WMo2 in Fmmm, (001) slab, 20.2 Å thick by WC => DOS within ~0.2 eV of EF 0.732 states/eV per atom
AlB2-type zirconium diboride in P6/mmm, neutral zirconium-site vacancy (VZr), 24-atom host supercell by PW91 => DOS within ~0.4 eV of EF 0.188 states/eV per atom